compound, space group, functional, mean imaginary part of the interband dielectric function from 800 to 2500 nm
Zr2Rh3In2 intermetallic, "R-3m, #166", DFT-r2SCAN, 29
LaMg6Ga2 intermetallic, "P4/mmm, #123", DFT-r2SCAN, 46
MgPd9Te2 (magnesium palladium telluride), "P4/mmm, #123", DFT-r2SCAN, 43
Sc4C2BiS, P-6m2, DFT-r2SCAN, 16
Gd2PtAl6Si4, R-3m, DFT-r2SCAN, 18
RuIr2, Immm, DFT-r2SCAN, 54
SmCoGe2 (samarium cobalt germanide), "Cmcm, #63", DFT-r2SCAN, 23
Sc2CoPt intermetallic, "P4/mmm, #123", DFT-r2SCAN, 15